Compound & Symmetry & System & Method & Remark & Result & experimental value \\
\hline
TaSi$_{2}$P$_{4}$ & P6$_{3}$/mmc, No. 194 & - & r2SCAN+D4 & - & modulus of elasticity in shear 37 GPa; tensile modulus 90 GPa & - \\
Te4S & P3221 & temperature: 300, bands: hse06, carriers: holes, doping: 19 & AMSET without the carriers' screening of phonons (r2SCAN's bands fitted to HSE06's, with spin-orbit coupling) & - & p-type Seebeck coefficient S (10¹⁹ cm⁻³, 300 K, AMSET) 260 μV/K; p-type PF_max (AMSET, 300 K) 15.4 μW/(cm K²); (S²σ)_max for hole doping along the highest-PF axis (AMSET, T = 300 K) 22.9 μW/(cm K²); ratio of the maximum p-type power factor along the best axis to the worst-axis power factor at the same carrier concentration (AMSET, 300 K) 1.9; maximum p-type thermoelectric figure of merit at 300 K (assumed κ$_{L}$) 0.32 & - \\
silicon(II) sulfide (SiS) & Cmc2$_{1}$, No. 36 & - & phonons at Γ and the response to a field (r2SCAN+rVV10) & - & static permittivity entered in the AMSET transport calculation 9.5; effective phonon energy for polar optical scattering 21 meV & - \\
3R-niobium disulphide & R3m, No. 160 & - & vdW-DF3-opt2 & - & crystal density 4.55 g/cm^3; E$_{hull}$ (compound itself excluded from the hull) 10 meV/atom; DOS at E$_{F}$ 0.94 per eV per atom & density 4.4 g/cm³ (rhombohedral, 298 K) \\
PbLaGaTiO$_{6}$ & R3, No. 146 & - & r2SCANh & - & computed minimum vertical gap between the valence and conduction bands 4.05 eV; computed fundamental gap including spin–orbit effects 3.81 eV; crystal density 7.83 g/cm^3; E$_{hull}$ (compound itself excluded from the hull) 38 meV/atom & - \\
Hf$_{2}$Mn$_{3}$Ir & R-3m, No. 166 & - & r2SCAN & the magnetic order is undecided & magnetic moment 0.0 μB per atom & - \\
dicopper oxide (Cu$_{2}$O) & Pn-3m, No. 224 & temperature: 300 & Boltzmann equation in PET-MAD, on a structure that the potential relaxed and DFT didn't & - & coherence fraction κ$_{C}$/κ$_{L}$ at 300 K (MLIP, BTE) 5.94 %; 4-phonon scattering normalised by total scattering for heat-transporting modes at 300 K (phonon Boltzmann equation, MLFF) 33.3 %; phonon mean-free-path at a normalised accumulated thermal conductivity of 0.5 at 300 K (Peierls–Boltzmann equation, ML interatomic potential) 6.2 nm; phonon thermal conductivity along a at 300 K from the BTE with MLIP force constants 4.17 W m-1 K-1; κ$_{L}$ along b at 300 K (BTE, MLIP) 4.17 W m-1 K-1; lattice contribution to the c-axis thermal conductivity at 300 K from Boltzmann transport theory with a machine learning potential (MLP) 4.17 W m-1 K-1 & thermal conductivity 5.58 W/(m K) (cuprite, 299 K) \\
Li$_{2}$BeSnTe$_{4}$ & Pm, No. 6 & - & Meep, on r2SCAN+rVV10 & - & wire grid polarizer contrast ratio at 248 nm 34.0 dB; WGP transmission T (λ = 248 nm) 44 % & - \\
sodium cuprate(III) (NaCuO$_{2}$) & Pnma, No. 62 & temperature: 300 & Boltzmann equation in r2SCAN+U & - & r2SCAN+U average phonon linewidth-to-frequency ratio at 300 K 2.0 %; wave-like tunneling fraction of the lattice thermal conductivity at 300 K from the Boltzmann transport equation with r2SCAN+U 5.19 % & - \\
Ba$_{3}$Au$_{4}$Al$_{4}$(001) & Immm, No. 71 & - & r2SCAN & - & WF 2.1 eV & - \\
La$_{6}$O$_{8}$(O$_{2}$) & P-31m, No. 162 & - & r2SCAN & - & crystal density 6.31 g/cm^3; E$_{hull}$ (compound itself excluded from the hull) 83 meV/atom; cohesive energy per atom 6.65 eV atom⁻¹ & - \\
Ca5Y2Te7 & I4/mmm & - & r2SCAN+rVV10 & - & modulus of elasticity in shear 29 GPa; tensile modulus 72 GPa & - \\